{"compound": "NH4H2PO4", "space_group": "P2_12_12_1", "measured": "NH4H2PO4 (I-42d): bulk modulus 27.9 GPa", "method": "r2SCAN+rVV10", "bulk modulus B [GPa]": 28}
{"compound": "SnKRbSi3As6", "space_group": "C2/c", "method": "DFT-r2SCAN", "bulk modulus B [GPa]": 36}